Calculated properties

GGA-PBEsol run on cubic PbTiO3 (space group Pm-3m), started as Pmmm finished: crystal density = 8.354 g/cm3, mean nearest-neighbour (NN) spacing = 2.122 angstrom, lattice parameter along the a axis = 3.920 angstrom, smallest separation between any lead atom and another atom = 2.772 angstrom; vs observed: a = 3.97 Å (cubic); PbTiO3 (P4mm): density = 7.9 g/cm³ (single crystal)